First-principles data

Formula & Space group & Case & Theory & Remark & Average DOS within approximately ±0.2 eV of the Fermi level [states/eV per atom] \\
\hline
Al$_{2}$NbTi & Fm-3m & keeping the TiNbRu$_{2}$ lattice & PBEsol & doubtful & 0.889 \\